Computed values

We ran optB88-vdW on the (110) surface of Au3In2Bi2 [C2/m] (8.1 Å film) and found that its density of states N(E) averaged over approximately E_F ± 0.2 eV is 0.489 states/eV per atom.
We ran HSE06 on the (100) facet of La3Zn2Ga [Cmmm] (5.2 Å film) and found that its density of states N(E) averaged over approximately E_F ± 0.2 eV is 0.722 states/eV per atom.
When the (0001) facet of Ca3Sn [P6_3/mmc] (5.6 Å film) is calculated with optB88-vdW, the density of states N(E) averaged over approximately E_F ± 0.2 eV is 1.190 states/eV per atom.
When Ca2Rh2Sb [C2/c] is calculated with r2SCAN+SOC, the density of states N(E) averaged over approximately E_F ± 0.2 eV is 0.301 states/eV per atom.
When the (110) facet of V5Pd [C2/m] (11.4 Å film) is calculated with rVV10, the density of states N(E) averaged over approximately E_F ± 0.2 eV is 1.036 states/eV per atom.
We ran optPBE-vdW on the (010) facet of Ti4Mo3 [Cm] (7.9 Å film) and found that its density of states N(E) averaged over approximately E_F ± 0.2 eV is 1.276 states/eV per atom.
We ran HSE06 on SrSc2In3 [P4/mmm] and found that its density of states N(E) averaged over approximately E_F ± 0.2 eV is 0.542 states/eV per atom.
When the (11-20) facet of V2IrC [R3m] (4.2 Å film) is calculated with HSEsol, the density of states N(E) averaged over approximately E_F ± 0.2 eV is 0.697 states/eV per atom.
When the (001) facet of La2NTe [P4/nmm] (9.3 Å film) is calculated with PBEsol, the density of states N(E) averaged over approximately E_F ± 0.2 eV is 0.488 states/eV per atom.
We ran PBEsol on the (100) facet of Ag4Al5 [I4/mmm] (12.8 Å film) and found that its density of states N(E) averaged over approximately E_F ± 0.2 eV is 0.342 states/eV per atom.
We ran r²SCAN on the (11-20) facet of LaIrSbO6 [P312] (7.9 Å film) and found that its density of states N(E) averaged over approximately E_F ± 0.2 eV is 0.196 states/eV per atom, its spin polarization near the Fermi level is -97.47 % and its maximum site-projected spin moment is 0.580 μB.
We ran r2SCAN+SOC on CaTaN2 [R-3m] and found that its density of states N(E) averaged over approximately E_F ± 0.2 eV is 0.324 states/eV per atom and its mean Fermi velocity ⟨v_F⟩ is 5.853 10⁵ m/s.
We ran r²SCAN on the (10-10) surface of TiRuP [P-62m] (21.5 Å film) and found that its density of states N(E) averaged over approximately E_F ± 0.2 eV is 0.677 states/eV per atom.
When the (10-10) facet of Ti2InN MAX phase (7.9 Å film) is calculated with r²SCAN, the density of states N(E) averaged over approximately E_F ± 0.2 eV is 0.852 states/eV per atom.
We ran PBEsol on a slab model of the (100) surface of YCo2BGe (about 7 Å thick (on the ordered crystal's own axes), with Pt for the outermost Co) and found that its density of states N(E) averaged over approximately E_F ± 0.2 eV is 0.530 states/eV per atom.
We ran r2SCAN+rVV10 on a 2D sheet of NbNi2Te2Se [P2_1/m] (2 layers) and found that its density of states N(E) averaged over approximately E_F ± 0.2 eV is 0.436 states/eV per atom.
When the (110) facet of Sn3Te [P4/mmm] (6.1 Å film) is calculated with PBEsol (remark: doubtful), the density of states N(E) averaged over approximately E_F ± 0.2 eV is 0.535 states/eV per atom.
When the (110) facet of HfMoSi4 [P4/mmm] (9.1 Å film) is calculated with r²SCAN, the density of states N(E) averaged over approximately E_F ± 0.2 eV is 0.480 states/eV per atom.
We ran BLYP on a slab model of the (100) surface of TaNb2W2Mo (about 10 Å thick (on the ordered crystal's own axes)) and found that its density of states N(E) averaged over approximately E_F ± 0.2 eV is 1.250 states/eV per atom.
When the (10-10) facet of Co2Pd [P-62m] (15.5 Å film) is calculated with HSEsol (remark: doubtful: the cells may be in different spin or electronic states, so their differences needn't come from the stated change), the density of states N(E) averaged over approximately E_F ± 0.2 eV is 0.251 states/eV per atom, the spin polarization near the Fermi level is -18.00 % and the maximum site-projected spin moment is 2.259 μB.
When the (010) facet of TiCo6Al5 [Cmmm] (6.0 Å film) is calculated with SOGGA, the density of states N(E) averaged over approximately E_F ± 0.2 eV is 0.890 states/eV per atom.
We ran v2-sregTM on a slab model of the (101) surface of Fe3Pt2Pd (about 10 Å thick ({301} on the underlying tetragonal axes), with Ag for the outermost Pt) and found that its density of states N(E) averaged over approximately E_F ± 0.2 eV is 0.639 states/eV per atom, its spin polarization near the Fermi level is -49.87 % and its maximum site-projected spin moment is 3.088 μB.
We ran HSE06 on the (311) facet of L12 Ni3Fe (5.3 Å film) (remark: doubtful: the run may have ended in a false, metastable or unconverged electronic or spin state) and found that its density of states N(E) averaged over approximately E_F ± 0.2 eV is 0.257 states/eV per atom, its spin polarization near the Fermi level is -7.83 % and its maximum site-projected spin moment is 3.410 μB.
We ran PBEsol on a slab model of the (110) surface of MgCu5 (about 10 Å thick ({311} on the underlying cubic axes), with Ag for the outermost Cu) and found that its density of states N(E) averaged over approximately E_F ± 0.2 eV is 0.325 states/eV per atom.